Formula, Space group, System, Functional, Result
Sr23ZnZr4O32, #8, -, r2SCAN, magnetization M 0.00 μB per atom
CaY8Mn7O24, #2, -, r2SCAN+U, density 5.48 g/cm³; decomposition energy ΔEd (compound minus competing phases) 25 meV per atom
Ru4Pt2Ga7, #139, -, r2SCAN, elastic shear modulus 70 GPa; modulus of elasticity in tension 190 GPa
H6SiC2P2O6, #148, -, r2SCAN+rVV10, magnetization M 0.00 μB per atom
Zr2Cd3, #166, (01-12)-oriented surface, PBEsol, surface energy 1.11 J/m²
Li2MgCdTe2Br2, #26, (160)-oriented surface, r2SCAN, surface energy 0.21 J/m²
Ta17Zn5, #10, -, r2SCAN, calculated band gap 0.00 eV
MgIr2, #194, -, r2SCAN, bulk modulus B0 217 GPa